Calculated properties

Y3In5 [No. 63]
functional: DFT (r2SCAN)
bulk modulus B0: 63 GPa

MgHf3N4 [No. 166]
functional: DFT (r2SCAN)
E_f: -1.80 eV/atom

SrZnGa [No. 44]
functional: DFT (r2SCAN)
E_f: -0.43 eV/atom

BaGa2O4 [Pmmn], temperature: 300, mass of: Ga, mass: 52.0
functional: Boltzmann equation in PET-OMat, on a structure that the potential relaxed and DFT didn't, with Ga's mass set to 52
κC/(κP + κC) at T = 300 K (MLIP-based phonon BTE, mass substitution on one element): 15.11 %
MLP-BTE ratio of four-phonon to total scattering for heat-conducting modes at T = 300 K, with the mass of one atomic species altered: 6.4 %
phonon mean free path at 50% cumulative lattice thermal conductivity at 300 K (BTE, machine-learning potential, one element's mass changed): 14.2 nm
phonon BTE thermal conductivity in the a direction at 300 K from an ML potential with a modified mass for one atomic species: 3.90 W/(m·K)
MLIP-based phonon thermal conductivity in the b direction at 300 K from Boltzmann transport theory with one element's mass artificially altered: 3.65 W/(m·K)
MLIP-based κph parallel to c at 300 K from the Peierls–Boltzmann equation, with one element assigned a different atomic mass: 3.88 W/(m·K)

ordered Cd0.8Zn0.2Se [No. 160]
functional: HSE06, with r2SCAN's spin-orbit correction
calculated absorber energy bandgap (Eg) in the photodiode: 1.51 eV

YScSe3 [Cmcm]
functional: DFT (r2SCAN)
bulk modulus B0: 75 GPa

Ca2Ga2O5 [No. 61]
functional: hybrid DFT (HSE06)
calculated bandgap: 4.94 eV

Hf2(CN2)N2 [No. 164], temperature: 300
functional: Boltzmann equation in PET-MAD, on a structure that the potential relaxed and DFT didn't
isotropic average of the lattice thermal conductivity κl at 300 K from MLP-based BTE calculations: 4.40 W/(m·K)
highest principal lattice thermal conductivity at 300 K from the Peierls–Boltzmann equation with a machine-learned force field: 4.46 W/(m·K)
MLIP-BTE phonon thermal conductivity at 300 K, minimised over all directions: 4.37 W/(m·K)
ratio of κL along the most conductive direction to that along the least conductive at 300 K (Boltzmann transport, ML interatomic potential): 1.02
isotropic average of κl at 300 K in the absence of isotopic disorder (MLFF-based Boltzmann transport calculation): 4.43 W/(m·K)
average phonon linewidth as a percentage of frequency at 300 K from a BTE calculation with a machine learning potential (MLP): 3.24 %

Sr2GaGeN [No. 11]
functional: Boltzmann equation in r2SCAN+rVV10
relative coherence contribution to the lattice thermal conductivity at 300 K (dispersion-corrected r2SCAN): 2.93 %
r2SCAN Boltzmann-transport lattice thermal conductivity anisotropy (highest/lowest direction) at 300 K: 2.31
lowest directional κL at 300 K (r2SCAN, phonon BTE): 2.59 W/(m·K)
mean phonon Γ/ω (r2SCAN+vdW, 300 K): 1.7 %
orientation-averaged phonon thermal conductivity at 300 K from r²SCAN Boltzmann transport calculations: 4.21 W/(m·K)

Cs2AgGaF6 [No. 225]
functional: the Bethe-Salpeter equation for an X-ray absorption spectrum (on r2SCAN's bands)
BSE absorption cross-section at the first F K-edge peak: 0.88 Mb

Al5Sb3Te3 [No. 25]
functional: Slack's formula on r2SCAN+rVV10's elastic constants
κL (Slack, 300 K): 3.1 W/(m·K)

Pr2C2H [C2/m]
functional: DFT (r2SCAN)
mass per unit volume: 5.84 g/cc
energy above the convex hull of competing phases: 12 meV atom⁻¹
density of states at the Fermi energy: 0.40 per eV per atom